DFT results

r2SCAN+rVV10 gives an F atom (in C4F5; bonded to C; F-C 1.37 Å) of reacted hexafluorobutadiene (split into C4F5 (on Mg and O) and F (on Mg)) on pristine MgO(100) (at a coverage of 0.71/nm²) (remark: other products may be lower) a vertical offset Δz from the highest non-H atom of the pre-adsorption surface of 3.3 Å.